GaAlAs2 (P3m1), +3.6% biaxial strain in the (0001) plane
functional: GFN1-xTB (tight binding)
volume: 24.1 Å³ per atom

Nb2SSe7W2 (P3m1)
functional: PBE+D3(BJ)
volume: 20.2 Å³ per atom